compound & symmetry & theory & magnetic anisotropy constant [MJ/m³] & magnetic anisotropy energy [meV per magnetic atom] \\
\hline
TiV3 intermetallic & Cmcm, orthorhombic & r²SCAN + spin-orbit coupling & 0.0004 & 0.00 \\